First-principles data

ordered Hf0.5Zr0.5O2 (Pc, monoclinic), substitutional Si impurity at the Hf site next to an O self-interstitial, polar orthorhombic phase, Hf and Zr in alternate (001) planes, charge +2, at a 4-fold site of O, C1 symmetry, local vibrational mode: the 3rd highest of 5, mainly a stretch of O-O by HSE06 at r2SCAN's lattice (remark: its lab check passed, but had no case like this) -> harmonic wavenumber 991 cm-1
rutile SnO2 (P42/mnm, tetragonal), substitutional N impurity at the O site next to a substitutional N impurity at the O site, charge -1, Cs but nearly C2h symmetry, local vibrational mode: the highest of 2, mainly a stretch of Sn-N by PBEsol at r2SCAN's lattice (remark: its lab check passed, but had no case like this) -> harmonic wavenumber 788 cm-1
bare Ru(0001), band of the antisymmetric Si-Cl stretch of Cl bonded to Ru and Si (one mode per cell) at the reacting site after the step SiCl4 → SiCl3* + Cl*, 1.0 nm² cell by rev-vdW-DF2 (remark: such values missed their lab check in r2SCAN+rVV10; the product may have lower forms) -> harmonic wavenumber 357 cm-1
wurtzite AlN (P63mc), interstitial H next to interstitial N, charge +1, C1 symmetry, local vibrational mode: the highest of 4, mainly a stretch of N-H by PBEsol at r2SCAN's lattice -> harmonic wavenumber 2989 cm-1